| compound | space group | theory | remark | formation energy referenced to the Fmm2 phases of K₃NbO₂S₂ and K₃NbO₂Se₂ [meV/atom] |
|---|---|---|---|---|
| K3NbO2SeS | Cm | rMS-RPBEl | doubtful: the cell and its end members may not have kept one structure | -0.283 |